a-Nb0.8Hf0.2O1.75N0.44 on a GaN substrate / r2SCAN with hybrid band edges (remark: a learned potential made the glass; this method missed its lab check) / valence-band offset ΔEv (barrier for holes): -0.001 eV
cubic MoMn3N (space group Pm-3m) / DFT (r2SCAN) / Curie–Weiss temperature: 56 K
trigonal CoIrAsO6 (space group P-31c) / r2SCAN+U / EFG tensor eigenvalue Vzz for Ir: 3.50 ×10²¹ V/m² / Ir-site field-gradient asymmetry parameter: 0.00
tetragonal Ba2OTe (space group P4/nmm) / r2SCAN with spin–orbit coupling / S (undoped, 900 K): -525 uV/K
RhPd2Pt8 (space group C2/m) / r2SCAN with spin–orbit coupling / magnetocrystalline anisotropy energy per unit volume: 1.75 MJ/m³ / magnetic anisotropy energy (MAE): 1.8 meV per magnetic atom / μ₀H_K: 13 T / magnetic hardness parameter κ: 4.51 / BH_max limit: 21 kJ/m³
Ta5VIr2 (space group P-4m2) / DFT (r2SCAN) / EFG tensor eigenvalue Vzz for Ir: 5.09 ×10²¹ V/m² / Ir-site field-gradient asymmetry parameter: 0.11
orthorhombic SrCaSn2O6 (space group Pmn2_1), free holes / HSE06 with spin–orbit coupling / Seebeck coefficient α for a doping density of 1e+18/cm³ at 300 K: 694 uV/K / Seebeck coefficient α for a doping density of 1e+19/cm³ at 300 K: 496 uV/K / Seebeck coefficient α for a doping density of 1e+20/cm³ at 300 K: 301 uV/K / Seebeck coefficient α for a doping density of 1e+21/cm³ at 300 K: 132 uV/K
tetragonal YBi(PO4)2 (space group I-4m2), yttrium-site vanadium, in the growth that favours it most / r2SCAN with HSE06 band edges (remark: further charges may be stable) / formation energy (EF = Eg/2): 1.40 eV
hexagonal close-packed thulium / PBE0 (remark: 4f moments left out) / spin contribution to the Tm magnetic moment: 0.38 μ_B; vs experiment: ordered moment 7 μB (hexagonal, for Tm, neutron diffraction)
6H-ZnSe (space group P63mc), electrons / HSE06 with spin–orbit coupling / Seebeck coefficient α for a doping density of 1e+20/cm³ at 300 K: -23 uV/K
hexagonal Zr5Au3B (space group P6_3/mcm), 197Au nuclear gamma resonance (NGR) spectrum / DFT (r2SCAN) / Au Mössbauer ΔEQ: 1.91 mm/s / EFG tensor eigenvalue Vzz for Au: 17.3 ×10²¹ V/m² / Au-site field-gradient asymmetry parameter: 0.53
monoclinic Fe2P2O7 (ferrous pyrophosphate) (space group P2_1/c), at 300 K / r2SCAN+U / lattice thermal conductivity κL of an individual 100 nm crystallite along the c axis: 1.5 W m-1 K-1
tetragonal Ba2Sr2P2O (space group I4/mmm), free holes / r2SCAN with spin–orbit coupling (remark: The undoped crystal's own electrons and holes change the coefficient by 10 μV/K or more up to 10¹⁸ per cm³ at 900 K, and the second set's often at heavier doping and lower temperature too. Those values hang on the gap, and on giving electrons and holes the same relaxation time. r2SCAN usually makes a gap too narrow. HSE06 gives these bands a gap of 1.19 eV) / highest power factor normalised by the relaxation time at 300 K: 7.3 ×10¹⁰ W/(m K² s)
rhombohedral SrPdAu2 (space group R-3m) / DFT (r2SCAN) / EFG tensor eigenvalue Vzz for Au: -23.9 ×10²¹ V/m² / Au-site field-gradient asymmetry parameter: 0.74 / magnitude of the Au quadrupole coupling constant: 317 MHz / position of the highest-frequency peak in the gold NQR spectrum: 172 MHz
Mg3Te2Se (space group Cc) / r2SCAN+rVV10 / 1D u_rms(Mg) at 0 K: 0.063 Å / 1D u_rms(Te) at 0 K: 0.044 Å / 1D u_rms(Se) at 0 K: 0.047 Å
orthorhombic Ba2Au4Ge5 (space group Fmmm) / DFT (r2SCAN) / magnitude of the Au quadrupole coupling constant: 179 MHz / position of the highest-frequency peak in the gold NQR spectrum: 99.5 MHz
monoclinic La8IrGa2 (space group C2/m), 193Ir nuclear gamma resonance (NGR) spectrum / DFT (r2SCAN) / Ir Mössbauer ΔEQ: -1.54 mm/s / EFG tensor eigenvalue Vzz for Ir: -9.98 ×10²¹ V/m² / Ir-site field-gradient asymmetry parameter: 0.03
tetragonal Cs2Cu2CrS4 (space group P4_2/mcm) / r2SCAN with spin–orbit coupling / magnetocrystalline anisotropy energy per unit volume: 0.11 MJ/m³ / magnetic anisotropy energy (MAE): 0.15 meV per magnetic atom
monoclinic Bi2Si2O7 (space group C2/m), bismuth-site vanadium / r2SCAN with HSE06 band edges / no-phonon line energy for electron trapping by the defect in charge state +1: 1.91 eV / relaxation energy for electron capture in charge state +1: 1.10 eV / mean energy of the phonons coupled to electron capture by a center of charge +1: 82 meV / classical energy barrier to non-radiative electron capture by the defect in charge state +1: 0.15 eV / PL band maximum ħω_max for radiative capture of a CBM electron in charge state +1: 0.81 eV / luminescence band width at 300 K for capture of an electron by the defect with charge +1: 0.74 eV
tetragonal AgCu2MnS4 (space group I-42m) / DFT (r2SCAN) / rms displacement of Ag along c at 298 K: 0.161 Å / root-mean-square displacement of silver perpendicular to the c axis at 298 K: 0.168 Å / rms displacement of Cu along c at 298 K: 0.162 Å / root-mean-square displacement of copper perpendicular to the c axis at 298 K: 0.129 Å / rms displacement of Mn along c at 298 K: 0.109 Å / root-mean-square displacement of manganese perpendicular to the c axis at 298 K: 0.120 Å
orthorhombic Sr6MgCu (space group Amm2) / DFT (r2SCAN) / spin polarization P of the electric current: -25 %
rhombohedral Y2MgIrO6 (space group R3), 193Ir nuclear gamma resonance (NGR) spectrum / DFT (r2SCAN) / Ir Mössbauer ΔEQ: -4.58 mm/s / EFG tensor eigenvalue Vzz for Ir: -29.6 ×10²¹ V/m² / Ir-site field-gradient asymmetry parameter: 0.12
monoclinic Ag2HgSnTe3S (space group Cm) / r2SCAN+rVV10 / root mean square displacement (RMSD) of S along the crystallographic a axis at 298 K: 0.125 Å / RMS atomic displacement (S, b axis, 298 K): 0.156 Å / rms displacement of S along c at 298 K: 0.131 Å
tetragonal LaFe2GeP (space group I4mm) / r2SCAN with spin–orbit coupling / Fe orbital moment for magnetization along [1 −1 0]: 0.071 μ_B / Fe orbital moment for magnetization along [110]: 0.064 μ_B
tetragonal Zr2AuAl (space group P4/mmm) / DFT (r2SCAN) / magnitude of the Au quadrupole coupling constant: 181 MHz / position of the highest-frequency peak in the gold NQR spectrum: 90.7 MHz
triclinic SrAlSi5O2N7 (space group P1) / DFT (r2SCAN) / refractive index n for polarisation along θ = 54° from z, φ = 87° from x: 1.879 / refractive index n for polarisation along θ = 51° from z, φ = −39° from x: 1.908
orthorhombic Ni6PdCu5 (space group Immm) / r2SCAN with spin–orbit coupling / orbital moment μL of Pd for spins parallel to the a axis: 0.018 μ_B / orbital contribution to the Pd magnetic moment with spins oriented along the c axis: 0.017 μ_B
orthorhombic In5S5Br (space group Pmn2_1) / r2SCAN with spin–orbit coupling / Sa (undoped, 600 K): -427 uV/K / intrinsic Seebeck coefficient along the b axis at 600 K: -561 uV/K / intrinsic Seebeck coefficient along the c axis at 600 K: 210 uV/K
orthorhombic CuScZrS4 (space group Imma) / DFT (r2SCAN) / phonon contribution to the Helmholtz free energy (T = 298 K): -2 meV atom⁻¹
orthorhombic LuPt2Si (space group Pnma) / DFT (r2SCAN) / EFG tensor eigenvalue Vzz for Pt: -15.8 ×10²¹ V/m² / Pt-site field-gradient asymmetry parameter: 0.38
orthorhombic MoIr5 (space group Cmmm) / DFT (r2SCAN) / Mo-site field-gradient asymmetry parameter: 0.30
I-42d MgSiAs2(001) on I-42d ZnSnP2(100), fit 3 / hybrid DFT (HSE06) (remark: not checked against measurements) / valence band offset (MgSiAs2 relative to ZnSnP2): 0.04 eV / conduction band offset (MgSiAs2 relative to ZnSnP2): 0.07 eV